Relaxed structures from a DFT study of an adatom of N on free-standing monolayer GaS

They can include metastable forms and reference structures, such as a clean host or a free molecule. Learned potentials proposed many of the starting structures, and made any amorphous part.

A slab (Ga72NS72, charge -2, net moment 1 μB), relaxed in r2SCAN+rVV10:
145
Lattice="21.4627 0 0 -10.7314 18.5873 0 0 0 21" pbc="T T F"
S 7.169 2.075 7.823
S 10.746 2.075 7.793
S 14.326 2.07 7.788
S 17.907 2.059 7.821
S 5.364 5.155 7.821
S 8.958 5.173 7.793
S 12.539 5.175 7.796
S 16.115 5.165 7.812
S -0.009 8.245 7.832
S 3.561 8.235 7.824
S -3.577 8.262 7.835
S 7.144 8.257 7.785
S 10.743 8.276 7.788
S 14.319 8.277 7.812
S 1.763 11.345 7.814
S 5.338 11.34 7.794
S -1.808 11.361 7.832
S 8.92 11.35 7.782
S 12.525 11.382 7.821
S 3.546 14.444 7.794
S 7.13 14.444 7.804
S -0.031 14.458 7.824
S 10.698 14.45 7.788
S 1.779 17.549 7.785
S 5.346 17.541 7.782
S 8.92 17.53 7.788
S -1.797 17.559 7.821
S 0.026 2.046 7.856
S -1.778 5.144 7.851
S 1.793 5.123 7.867
S -5.378 11.379 7.851
S -7.158 14.49 7.856
S -3.61 14.482 7.867
S 3.592 2.006 7.991
S -8.92 17.569 7.969
S -5.41 17.599 7.991
Ga 7.18 0.031 8.941
Ga 10.74 0.012 8.873
Ga 14.301 0.003 8.859
Ga -1.758 3.067 8.928
Ga 5.405 3.106 8.94
Ga 8.963 3.111 8.879
Ga 12.544 3.103 8.866
Ga 16.116 3.094 8.879
Ga -3.567 6.195 8.91
Ga 0.011 6.183 8.925
Ga 3.579 6.176 8.919
Ga 7.168 6.199 8.873
Ga 10.747 6.215 8.866
Ga 14.33 6.21 8.883
Ga -5.363 9.304 8.91
Ga -1.79 9.294 8.907
Ga 1.783 9.28 8.9
Ga 5.356 9.28 8.875
Ga 8.94 9.287 8.858
Ga 12.525 9.313 8.879
Ga -7.167 12.436 8.928
Ga -3.584 12.409 8.925
Ga -0.015 12.395 8.9
Ga 3.562 12.384 8.879
Ga 7.131 12.38 8.868
Ga 10.705 12.395 8.873
Ga -1.805 15.502 8.919
Ga 1.771 15.49 8.875
Ga 5.343 15.477 8.868
Ga 8.925 15.48 8.896
Ga 7.143 18.565 8.873
Ga 1.791 3.069 8.988
Ga 12.473 15.45 8.956
Ga -5.39 15.508 8.988
Ga 10.673 18.568 8.956
Ga -7.189 18.568 9.207
Ga 10.78 0.017 11.303
Ga 14.299 0.003 11.29
Ga 8.992 3.127 11.316
Ga 12.558 3.11 11.299
Ga 16.124 3.093 11.316
Ga -3.558 6.184 11.344
Ga 7.192 6.231 11.303
Ga 10.76 6.224 11.299
Ga 14.337 6.213 11.315
Ga -5.367 9.318 11.344
Ga -1.791 9.293 11.345
Ga 1.782 9.282 11.333
Ga 5.357 9.282 11.313
Ga 8.94 9.286 11.29
Ga 12.528 9.321 11.316
Ga -0.014 12.394 11.334
Ga 3.559 12.382 11.309
Ga 7.121 12.37 11.301
Ga 10.678 12.37 11.306
Ga 1.774 15.489 11.313
Ga 5.329 15.473 11.301
Ga 8.895 15.463 11.349
Ga 7.108 18.553 11.306
Ga 7.273 0.046 11.362
Ga -1.719 3.015 11.367
Ga 1.823 3.053 11.426
Ga 5.464 3.18 11.362
Ga 0.012 6.181 11.357
Ga 3.587 6.184 11.356
Ga -3.584 12.411 11.357
Ga -7.192 12.495 11.367
Ga -5.388 15.543 11.427
Ga -1.795 15.505 11.357
Ga 12.347 15.533 11.38
Ga 10.682 18.418 11.381
Ga 3.698 0.071 11.695
N -9.558 17.2 12.108
S 17.887 2.035 12.389
S 7.241 2.116 12.435
S 10.778 2.083 12.38
S 14.327 2.063 12.377
S -1.773 5.121 12.415
S 1.793 5.164 12.444
S 5.43 5.244 12.427
S 8.981 5.197 12.38
S 12.54 5.176 12.378
S 16.105 5.156 12.401
S -3.581 8.26 12.413
S -0.006 8.257 12.42
S 3.573 8.261 12.405
S 7.161 8.279 12.386
S 10.737 8.28 12.377
S 14.305 8.273 12.401
S 5.337 11.34 12.386
S 8.899 11.322 12.379
S -5.396 11.395 12.415
S -1.796 11.357 12.42
S 1.774 11.351 12.403
S 12.494 11.376 12.389
S 3.545 14.443 12.386
S 7.086 14.418 12.38
S 10.615 14.354 12.433
S -3.575 14.462 12.444
S -0.003 14.455 12.406
S 5.31 17.537 12.38
S 8.794 17.507 12.434
S -1.688 17.572 12.427
S 1.806 17.553 12.386
S 0.046 1.946 12.453
S 3.718 2.262 12.511
S -7.236 14.559 12.453
S -5.126 17.58 12.511
S -8.438 17.847 13.218

A slab (Ga72NS72, net moment 1 μB), relaxed in r2SCAN+rVV10:
145
Lattice="21.4627 0 0 -10.7314 18.5873 0 0 0 21" pbc="T T F"
S 17.858 2.199 7.966
S 9.044 17.465 7.971
S 5.338 17.539 8.142
S 3.564 2.06 8.208
S 7.147 2.064 8.216
S 10.727 2.069 8.21
S 14.304 2.076 8.223
S -1.788 5.173 8.21
S 1.778 5.154 8.206
S 5.358 5.158 8.215
S 8.936 5.163 8.214
S 12.513 5.168 8.205
S 16.089 5.173 8.239
S -3.578 8.272 8.206
S 0.001 8.265 8.213
S 3.573 8.255 8.215
S 7.151 8.256 8.215
S 10.73 8.261 8.216
S 14.308 8.267 8.209
S -5.362 11.362 8.216
S -1.784 11.364 8.214
S 1.793 11.363 8.212
S 5.367 11.353 8.211
S 8.944 11.351 8.207
S 12.524 11.356 8.211
S 7.162 14.448 8.226
S 10.735 14.446 8.244
S -7.146 14.452 8.209
S -3.571 14.459 8.215
S 0.007 14.461 8.21
S 3.589 14.462 8.219
S -8.936 17.55 8.215
S -5.363 17.554 8.216
S -1.784 17.557 8.212
S 1.798 17.562 8.219
S -0.04 2.041 8.274
Ga 17.975 0.054 8.78
Ga 7.155 -0.002 9.288
Ga 10.732 0.005 9.286
Ga 14.323 0.011 9.281
Ga 1.777 3.091 9.288
Ga 5.351 3.092 9.287
Ga 8.935 3.098 9.287
Ga 12.507 3.11 9.285
Ga 16.128 3.082 9.266
Ga 19.595 3.079 9.279
Ga -3.566 6.21 9.285
Ga -0.004 6.194 9.285
Ga 3.565 6.186 9.286
Ga 7.146 6.191 9.289
Ga 10.726 6.195 9.288
Ga 14.294 6.207 9.288
Ga -5.364 9.296 9.287
Ga -1.788 9.297 9.286
Ga 1.788 9.295 9.287
Ga 5.362 9.287 9.288
Ga 8.939 9.289 9.289
Ga 12.521 9.295 9.288
Ga -7.152 12.392 9.289
Ga -3.573 12.394 9.289
Ga 0.005 12.395 9.287
Ga 3.582 12.389 9.286
Ga 7.158 12.374 9.288
Ga 10.734 12.374 9.291
Ga -8.925 15.492 9.289
Ga -5.363 15.488 9.288
Ga -1.783 15.492 9.287
Ga 1.793 15.492 9.286
Ga 5.383 15.498 9.282
Ga 8.944 15.526 9.272
Ga 10.673 18.529 9.285
Ga -7.158 18.585 9.288
N 18.573 0.396 10.495
Ga 7.156 -0.002 11.725
Ga 10.733 0.005 11.722
Ga 14.325 0.01 11.719
Ga 1.778 3.091 11.718
Ga 5.351 3.092 11.726
Ga 8.935 3.098 11.725
Ga 12.508 3.11 11.72
Ga 16.129 3.08 11.73
Ga 19.596 3.078 11.718
Ga -3.566 6.209 11.719
Ga -0.004 6.194 11.721
Ga 3.564 6.186 11.725
Ga 7.146 6.191 11.726
Ga 10.726 6.195 11.726
Ga 14.294 6.206 11.72
Ga -5.364 9.295 11.725
Ga -1.788 9.296 11.724
Ga 1.788 9.295 11.724
Ga 5.362 9.287 11.726
Ga 8.939 9.289 11.727
Ga 12.521 9.294 11.727
Ga -7.152 12.392 11.727
Ga -3.573 12.394 11.726
Ga 0.005 12.395 11.725
Ga 3.582 12.389 11.723
Ga 7.158 12.374 11.722
Ga 10.734 12.373 11.723
Ga -8.925 15.491 11.723
Ga -5.363 15.489 11.727
Ga -1.782 15.492 11.725
Ga 1.793 15.492 11.72
Ga 5.382 15.497 11.72
Ga 8.945 15.525 11.735
Ga 10.677 18.528 11.724
Ga -7.157 18.585 11.724
Ga 17.978 0.05 12.21
S -0.042 2.042 12.729
S 3.563 2.061 12.803
S 7.147 2.064 12.798
S 10.729 2.068 12.799
S 14.307 2.075 12.777
S -1.789 5.17 12.792
S 1.777 5.153 12.802
S 5.357 5.159 12.798
S 8.937 5.162 12.8
S 12.515 5.166 12.803
S 16.09 5.17 12.763
S -3.577 8.269 12.803
S 0.001 8.263 12.796
S 3.572 8.255 12.797
S 7.15 8.256 12.8
S 10.73 8.26 12.798
S 14.309 8.264 12.802
S -5.362 11.36 12.799
S -1.782 11.363 12.798
S 1.794 11.363 12.799
S 5.367 11.354 12.8
S 8.943 11.352 12.806
S 12.524 11.356 12.804
S 10.734 14.446 12.767
S -7.146 14.452 12.806
S -3.57 14.459 12.799
S 0.009 14.462 12.799
S 3.59 14.463 12.786
S 7.161 14.45 12.78
S -8.935 17.551 12.796
S -5.362 17.555 12.798
S -1.782 17.557 12.799
S 1.801 17.563 12.785
S 5.34 17.54 12.857
S 17.858 2.195 13.026
S 9.044 17.465 13.034

A slab (Ga72NS72, net moment 1 μB), relaxed in HSE06:
145
Lattice="21.5908 0 0 -10.7954 18.6982 0 0 0 21" pbc="T T F"
S 17.966 2.21 7.97
S 9.096 17.571 7.971
S 5.373 17.645 8.139
S 3.586 2.073 8.197
S 7.19 2.077 8.202
S 10.792 2.081 8.199
S 14.393 2.088 8.219
S -1.799 5.202 8.204
S 1.789 5.185 8.197
S 5.39 5.19 8.202
S 8.991 5.193 8.201
S 12.589 5.199 8.195
S 16.186 5.205 8.229
S -3.597 8.32 8.195
S 0.002 8.314 8.202
S 3.594 8.305 8.202
S 7.194 8.306 8.2
S 10.794 8.31 8.202
S 14.394 8.316 8.197
S -5.393 11.429 8.202
S -1.793 11.432 8.201
S 1.805 11.431 8.2
S 5.399 11.422 8.199
S 8.998 11.419 8.195
S 12.6 11.424 8.197
S -7.188 14.539 8.195
S -3.591 14.546 8.201
S 0.009 14.548 8.199
S 3.612 14.549 8.21
S 7.206 14.536 8.219
S 10.801 14.532 8.229
S -8.99 17.655 8.204
S -5.394 17.659 8.201
S -1.793 17.662 8.2
S 1.811 17.668 8.211
S -0.038 2.055 8.263
Ga 18.083 0.053 8.774
Ga 7.198 -0.002 9.266
Ga 10.797 0.006 9.267
Ga 14.409 0.011 9.268
Ga 1.789 3.11 9.271
Ga 5.384 3.111 9.266
Ga 8.989 3.116 9.266
Ga 12.582 3.129 9.268
Ga 16.223 3.107 9.255
Ga 19.717 3.098 9.267
Ga -3.588 6.247 9.268
Ga -0.004 6.232 9.268
Ga 3.587 6.224 9.266
Ga 7.189 6.228 9.266
Ga 10.79 6.232 9.266
Ga 14.381 6.245 9.269
Ga 5.394 9.343 9.266
Ga 8.993 9.344 9.266
Ga -5.395 9.352 9.266
Ga -1.798 9.353 9.266
Ga 1.799 9.351 9.267
Ga 12.596 9.35 9.266
Ga 7.202 12.448 9.269
Ga 10.799 12.448 9.269
Ga -7.193 12.466 9.266
Ga -3.593 12.469 9.266
Ga 0.006 12.47 9.266
Ga 3.604 12.464 9.267
Ga -8.978 15.584 9.268
Ga -5.394 15.581 9.265
Ga -1.792 15.585 9.266
Ga 1.805 15.585 9.268
Ga 5.415 15.59 9.268
Ga 9.002 15.613 9.255
Ga 10.741 18.643 9.268
Ga -7.2 18.695 9.267
N 18.658 0.383 10.501
Ga 7.198 -0.002 11.727
Ga 10.797 0.006 11.728
Ga 14.409 0.01 11.73
Ga 1.789 3.11 11.725
Ga 5.384 3.111 11.728
Ga 8.989 3.116 11.728
Ga 12.582 3.129 11.727
Ga 16.223 3.106 11.743
Ga 19.717 3.097 11.73
Ga -3.587 6.247 11.727
Ga -0.004 6.232 11.728
Ga 3.587 6.223 11.729
Ga 7.189 6.228 11.727
Ga 10.79 6.232 11.728
Ga 14.381 6.245 11.726
Ga 5.394 9.342 11.728
Ga 8.993 9.344 11.728
Ga -5.395 9.352 11.728
Ga -1.797 9.353 11.728
Ga 1.799 9.351 11.728
Ga 12.597 9.35 11.728
Ga 7.202 12.448 11.727
Ga 10.799 12.448 11.725
Ga -7.193 12.466 11.728
Ga -3.593 12.468 11.727
Ga 0.006 12.47 11.728
Ga 3.604 12.463 11.728
Ga -8.978 15.584 11.727
Ga -5.394 15.581 11.728
Ga -1.792 15.585 11.728
Ga 1.805 15.585 11.727
Ga 5.414 15.589 11.731
Ga 9.003 15.613 11.743
Ga 10.742 18.643 11.731
Ga -7.2 18.695 11.727
Ga 18.084 0.051 12.228
S -0.038 2.055 12.735
S 3.586 2.073 12.798
S 7.19 2.077 12.792
S 10.792 2.081 12.796
S 14.392 2.089 12.778
S -1.799 5.202 12.792
S 1.789 5.185 12.798
S 5.39 5.19 12.792
S 8.99 5.193 12.793
S 12.589 5.199 12.8
S 16.186 5.205 12.767
S -3.598 8.321 12.799
S 0.001 8.314 12.793
S 3.595 8.305 12.792
S 7.194 8.305 12.793
S 10.794 8.31 12.791
S 14.394 8.316 12.797
S -5.393 11.429 12.792
S -1.793 11.432 12.793
S 1.805 11.431 12.794
S 5.399 11.422 12.796
S 8.998 11.419 12.8
S 12.6 11.424 12.797
S -7.187 14.538 12.799
S -3.591 14.546 12.792
S 0.008 14.548 12.795
S 3.611 14.548 12.786
S 7.206 14.536 12.778
S 10.802 14.531 12.767
S -8.988 17.655 12.792
S -5.394 17.659 12.792
S -1.793 17.662 12.794
S 1.81 17.667 12.786
S 5.372 17.645 12.861
S 17.966 2.209 13.027
S 9.098 17.57 13.03

A slab (Ga72NS72, charge +1, net moment 2 μB), relaxed in HSE06:
145
Lattice="21.5908 0 0 -10.7954 18.6982 0 0 0 21" pbc="T T F"
S 10.784 2.085 8.031
S 14.378 2.086 8.023
S 17.974 2.091 8.036
S -1.804 5.209 8.034
S 8.987 5.201 8.047
S 12.581 5.205 8.028
S 16.18 5.208 8.023
S -3.596 8.319 8.024
S 10.787 8.32 8.048
S 14.385 8.321 8.031
S -5.389 11.427 8.031
S -1.788 11.424 8.04
S 1.811 11.423 8.048
S -3.588 14.54 8.05
S 0.01 14.539 8.04
S -1.793 17.657 8.031
S 1.796 17.658 8.024
S 5.385 17.661 8.034
S -0.017 2.082 8.105
S 3.59 2.074 8.104
S 7.188 2.084 8.059
S 1.799 5.18 8.08
S 5.393 5.188 8.072
S 0.009 8.305 8.051
S 3.604 8.304 8.061
S 7.197 8.314 8.062
S 5.409 11.43 8.061
S 9.002 11.438 8.072
S 12.587 11.436 8.059
S -7.185 14.542 8.075
S 3.61 14.543 8.051
S 7.211 14.555 8.081
S 10.798 14.557 8.105
S -5.388 17.654 8.074
S 8.986 17.677 8.105
S -9.022 17.677 8.2
Ga 3.631 0.002 9.123
Ga 7.232 0.009 9.108
Ga 10.804 0.008 9.093
Ga 14.377 0.012 9.092
Ga 17.941 0.027 9.115
Ga 5.408 3.125 9.146
Ga 9 3.128 9.112
Ga 12.584 3.129 9.093
Ga 16.166 3.135 9.093
Ga 19.745 3.152 9.116
Ga -0.01 6.235 9.123
Ga 3.599 6.236 9.136
Ga 7.198 6.237 9.127
Ga 10.79 6.239 9.108
Ga 14.381 6.241 9.093
Ga 17.977 6.246 9.091
Ga -1.797 9.345 9.104
Ga 1.805 9.349 9.119
Ga 12.59 9.344 9.112
Ga 16.193 9.343 9.093
Ga 5.399 9.351 9.128
Ga 8.995 9.351 9.127
Ga 14.406 12.434 9.108
Ga -3.585 12.452 9.105
Ga 0.012 12.462 9.108
Ga 3.604 12.466 9.12
Ga 7.197 12.468 9.137
Ga 10.796 12.457 9.146
Ga -8.979 15.557 9.124
Ga -5.369 15.569 9.123
Ga -1.779 15.582 9.105
Ga 1.807 15.586 9.104
Ga 5.393 15.594 9.123
Ga 21.528 0.039 9.195
Ga 1.785 3.123 9.159
Ga 8.986 15.596 9.16
Ga 7.309 0.013 11.569
Ga 10.822 0.009 11.555
Ga 14.358 0.015 11.554
Ga 17.869 0.037 11.574
Ga 3.901 0.08 11.57
Ga 1.768 3.122 11.617
Ga 5.42 3.136 11.612
Ga 9.009 3.132 11.575
Ga 12.582 3.132 11.556
Ga 16.15 3.144 11.555
Ga 19.701 3.209 11.574
Ga -0.013 6.24 11.586
Ga 3.597 6.238 11.597
Ga 7.201 6.239 11.59
Ga 10.792 6.238 11.571
Ga 14.377 6.24 11.556
Ga 17.964 6.26 11.554
Ga -1.794 9.342 11.567
Ga 1.805 9.35 11.581
Ga 8.996 9.347 11.59
Ga 12.59 9.335 11.575
Ga 16.201 9.326 11.555
Ga 5.398 9.352 11.59
Ga -3.57 12.438 11.568
Ga 10.792 12.44 11.613
Ga 14.441 12.366 11.569
Ga 0.018 12.458 11.57
Ga 3.603 12.465 11.581
Ga 7.194 12.468 11.598
Ga 12.678 15.285 11.571
Ga -5.323 15.542 11.581
Ga -1.759 15.575 11.568
Ga 1.81 15.585 11.567
Ga 5.387 15.594 11.587
Ga 8.978 15.61 11.618
Ga 21.283 0.18 11.654
S 10.798 2.081 12.631
S 14.369 2.09 12.624
S 17.936 2.113 12.64
S 8.999 5.199 12.649
S 12.588 5.201 12.631
S 16.173 5.214 12.624
S -3.6 8.317 12.635
S 0.003 8.314 12.644
S 10.796 8.31 12.649
S 14.395 8.311 12.631
S -5.359 11.385 12.647
S -1.779 11.416 12.637
S 1.807 11.425 12.647
S -3.548 14.517 12.646
S 0.022 14.536 12.638
S 3.599 14.544 12.645
S -1.742 17.651 12.647
S 1.795 17.662 12.635
S 3.599 2.066 12.693
S 7.218 2.076 12.655
S -0.108 2.22 12.698
S 1.793 5.199 12.663
S 5.4 5.2 12.67
S -1.842 5.252 12.653
S 3.6 8.313 12.658
S 7.198 8.313 12.657
S 5.399 11.429 12.658
S 8.995 11.427 12.671
S 12.61 11.413 12.656
S -7.091 14.429 12.681
S 7.192 14.55 12.664
S 10.808 14.553 12.694
S -5.244 17.629 12.681
S 5.328 17.672 12.654
S 8.821 17.686 12.698
N -9.755 18.099 12.807
S -8.431 17.337 12.977

A slab (Ga72NS72, net moment 1 μB), relaxed in HSE06:
145
Lattice="21.5908 0 0 -10.7954 18.6982 0 0 0 21" pbc="T T F"
S 10.78 2.079 8.033
S 14.378 2.08 8.022
S 17.973 2.079 8.036
S -1.805 5.212 8.021
S 8.979 5.193 8.049
S 12.577 5.2 8.023
S 16.178 5.202 8.017
S -3.6 8.323 8.013
S 10.782 8.315 8.04
S 14.381 8.32 8.021
S -5.393 11.432 8.021
S -1.788 11.424 8.034
S 1.811 11.418 8.046
S 12.585 11.437 8.047
S 0.011 14.538 8.04
S -1.793 17.653 8.033
S 1.803 17.655 8.027
S 5.401 17.66 8.048
S -0.018 2.063 8.149
S 7.178 2.078 8.068
S 1.796 5.162 8.097
S 5.383 5.169 8.084
S 0.008 8.299 8.05
S 3.6 8.292 8.063
S 7.189 8.301 8.06
S 5.405 11.422 8.058
S 8.995 11.43 8.063
S -3.591 14.542 8.05
S 3.612 14.54 8.05
S -7.191 14.551 8.073
S 7.211 14.552 8.078
S 10.792 14.554 8.088
S -5.404 17.66 8.11
S 9.013 17.681 8.133
S 3.579 2.041 8.158
S -9.022 17.672 8.207
Ga 7.225 0.001 9.122
Ga 10.804 0 9.093
Ga 14.39 0.006 9.095
Ga 17.972 0.017 9.136
Ga 8.989 3.117 9.115
Ga 12.582 3.122 9.09
Ga 16.172 3.126 9.089
Ga 19.743 3.152 9.114
Ga -0.011 6.224 9.125
Ga 3.591 6.221 9.147
Ga 7.185 6.223 9.129
Ga 10.784 6.235 9.103
Ga 14.379 6.24 9.084
Ga 17.978 6.247 9.079
Ga -1.799 9.343 9.096
Ga 1.803 9.342 9.118
Ga 5.394 9.343 9.126
Ga 8.988 9.346 9.119
Ga 12.586 9.352 9.101
Ga 16.189 9.351 9.082
Ga -7.19 12.453 9.102
Ga -3.591 12.456 9.1
Ga 0.01 12.459 9.105
Ga 3.604 12.462 9.117
Ga 7.198 12.466 9.131
Ga 10.791 12.467 9.135
Ga -5.38 15.569 9.14
Ga -1.784 15.579 9.107
Ga 1.809 15.582 9.104
Ga 5.401 15.589 9.126
Ga 1.779 3.105 9.208
Ga 5.392 3.103 9.174
Ga 8.996 15.593 9.166
Ga 12.597 15.551 9.166
Ga -7.191 18.669 9.224
Ga 21.559 0.018 9.291
Ga 14.374 6.243 11.545
Ga 17.959 6.274 11.54
Ga 16.191 9.345 11.543
Ga 7.304 0 11.578
Ga 10.829 0.001 11.554
Ga 14.381 0.01 11.557
Ga 17.931 0.027 11.596
Ga 5.388 3.099 11.637
Ga 8.997 3.121 11.577
Ga 12.581 3.126 11.551
Ga 16.155 3.136 11.551
Ga 19.69 3.227 11.562
Ga -0.018 6.235 11.59
Ga 3.589 6.227 11.607
Ga 7.187 6.224 11.591
Ga 10.786 6.236 11.565
Ga -1.798 9.344 11.559
Ga 1.803 9.346 11.579
Ga 5.395 9.345 11.587
Ga 8.989 9.345 11.581
Ga 12.586 9.349 11.562
Ga -7.164 12.412 11.56
Ga -3.577 12.441 11.562
Ga 0.016 12.456 11.566
Ga 3.604 12.462 11.578
Ga 7.195 12.465 11.592
Ga 10.79 12.463 11.598
Ga -5.334 15.543 11.599
Ga 12.651 15.457 11.616
Ga -1.762 15.572 11.569
Ga 1.815 15.582 11.566
Ga 5.397 15.589 11.588
Ga 8.989 15.6 11.625
Ga 1.749 3.098 11.668
Ga -6.992 18.671 11.688
Ga 21.427 0.134 11.767
S 10.799 2.077 12.626
S 14.369 2.089 12.621
S 17.934 2.117 12.64
S 8.998 5.195 12.645
S 12.586 5.2 12.621
S 16.169 5.216 12.609
S -1.863 5.277 12.649
S -3.613 8.33 12.622
S -0.003 8.318 12.638
S 10.794 8.309 12.636
S 14.39 8.315 12.615
S -5.371 11.396 12.632
S -1.781 11.414 12.629
S 1.807 11.423 12.642
S 12.604 11.419 12.637
S -3.54 14.507 12.646
S 0.027 14.531 12.634
S 3.601 14.54 12.643
S -1.723 17.646 12.647
S 1.811 17.659 12.632
S 3.593 2.047 12.721
S 7.221 2.068 12.664
S -0.167 2.271 12.697
S 1.786 5.208 12.677
S 5.393 5.189 12.675
S 3.597 8.312 12.657
S 7.194 8.305 12.651
S 5.397 11.423 12.652
S 8.993 11.418 12.656
S -7.11 14.449 12.664
S 7.187 14.539 12.663
S 10.793 14.533 12.686
S -5.204 17.615 12.697
S 5.353 17.669 12.652
S 8.87 17.662 12.722
S -8.494 17.299 12.987
N -9.547 18.502 12.981

A slab (Ga72NS72, charge -1), relaxed in HSE06:
145
Lattice="21.5908 0 0 -10.7954 18.6982 0 0 0 21" pbc="T T F"
S 10.777 2.085 7.846
S 14.38 2.087 7.841
S 12.576 5.208 7.845
S 16.181 5.206 7.842
S -3.592 8.316 7.837
S 14.381 8.327 7.845
S -5.386 11.431 7.84
S -1.792 17.652 7.84
S 1.802 17.656 7.836
S 7.172 2.079 7.884
S 17.983 2.086 7.874
S -1.798 5.196 7.865
S 1.795 5.159 7.928
S 5.385 5.175 7.908
S 8.979 5.2 7.87
S 0.015 8.294 7.877
S 3.606 8.296 7.888
S 7.196 8.312 7.89
S 10.784 8.327 7.869
S -1.779 11.418 7.853
S 1.82 11.418 7.869
S 5.417 11.431 7.888
S 9.008 11.45 7.905
S 12.585 11.452 7.884
S -3.584 14.537 7.865
S 0.019 14.535 7.854
S 3.623 14.543 7.876
S -7.193 14.559 7.911
S 7.228 14.568 7.926
S -5.402 17.653 7.909
S 5.402 17.662 7.865
S -0.015 2.03 8.032
S 3.572 2.051 7.958
S 10.807 14.582 7.958
S 9.035 17.698 8.032
S -9.022 17.678 8.075
Ga 10.798 0 8.901
Ga 14.39 0.007 8.909
Ga 8.978 3.117 8.93
Ga 12.579 3.125 8.906
Ga 16.179 3.127 8.917
Ga -3.604 6.239 8.909
Ga 10.782 6.244 8.925
Ga 14.381 6.245 8.906
Ga -1.792 9.339 8.919
Ga 1.809 9.341 8.943
Ga -5.395 9.353 8.902
Ga 12.589 9.369 8.929
Ga -7.181 12.467 8.932
Ga -3.585 12.456 8.918
Ga 0.017 12.459 8.923
Ga 3.613 12.467 8.942
Ga -1.782 15.58 8.918
Ga 1.814 15.585 8.919
Ga -3.586 18.689 8.932
Ga 17.967 0.022 8.978
Ga 5.372 3.095 8.992
Ga 19.76 3.134 8.979
Ga -0.005 6.217 8.961
Ga 3.591 6.22 8.973
Ga 7.183 6.229 8.954
Ga 5.399 9.351 8.953
Ga 8.994 9.366 8.953
Ga 7.208 12.483 8.971
Ga 10.803 12.5 8.99
Ga -5.377 15.574 8.964
Ga 5.411 15.599 8.96
Ga 1.785 3.093 9.051
Ga -8.971 15.573 9.08
Ga 9.011 15.608 9.051
Ga -7.172 18.684 9.078
Ga 0.002 0.002 9.266
Ga 10.813 0 11.361
Ga 14.36 0.01 11.368
Ga 17.893 0.027 11.428
Ga 8.978 3.116 11.391
Ga 12.572 3.129 11.366
Ga 16.159 3.139 11.377
Ga 19.718 3.199 11.429
Ga -0.012 6.227 11.425
Ga 3.591 6.224 11.433
Ga 7.181 6.224 11.414
Ga 10.781 6.244 11.386
Ga 14.375 6.249 11.366
Ga 17.968 6.265 11.369
Ga -5.388 9.342 11.361
Ga -1.79 9.338 11.381
Ga 1.809 9.344 11.404
Ga 5.398 9.351 11.413
Ga 8.996 9.368 11.413
Ga 12.59 9.369 11.39
Ga -7.142 12.422 11.386
Ga -3.566 12.437 11.38
Ga 0.022 12.456 11.383
Ga 3.61 12.465 11.403
Ga 7.203 12.481 11.431
Ga -5.319 15.54 11.426
Ga -1.758 15.574 11.38
Ga 1.815 15.584 11.38
Ga 5.398 15.6 11.424
Ga -3.524 18.679 11.386
Ga 1.752 3.086 11.512
Ga 5.35 3.068 11.454
Ga 10.812 12.526 11.452
Ga -8.851 15.55 11.547
Ga 8.999 15.64 11.512
Ga -7.091 18.583 11.544
Ga 21.491 0.066 11.788
S 10.789 2.078 12.434
S 14.357 2.093 12.433
S 12.582 5.204 12.437
S 16.165 5.222 12.433
S -3.604 8.325 12.444
S 14.394 8.319 12.434
S -1.768 11.409 12.447
S 0.032 14.531 12.446
S 1.79 17.662 12.443
S 3.577 2.034 12.548
S 7.208 2.059 12.468
S 17.918 2.124 12.477
S 1.794 5.216 12.508
S 5.393 5.181 12.489
S 8.995 5.194 12.461
S -1.86 5.278 12.485
S 0.004 8.319 12.464
S 3.603 8.315 12.481
S 7.198 8.311 12.473
S 10.797 8.316 12.46
S -5.349 11.381 12.452
S 1.812 11.423 12.463
S 5.399 11.425 12.48
S 9.005 11.438 12.488
S 12.619 11.431 12.466
S -7.044 14.415 12.515
S -3.513 14.497 12.46
S 3.595 14.541 12.463
S 7.175 14.541 12.507
S 10.818 14.579 12.545
S -5.201 17.599 12.513
S -1.729 17.646 12.452
S 5.302 17.676 12.482
S -0.139 2.281 12.582
S 8.758 17.681 12.582
S -8.505 17.375 12.92
N -9.852 18.171 13.164
